[DFT-r2SCAN] tetragonal GeIn₂MgN₄ in I4̄2m, tetragonal: density of states effective mass for electrons = 0.15 m₀, CB effective density of states at 300 K = 1.4e+18 per cm³, splitting between the lowest and second-lowest conduction bands = 2.67 eV, effective mass (holes) = 1.2 m₀, m*_DOS,h = 2.1 m₀, effective density of states in the valence band at 300 K = 7.7e+19 per cm³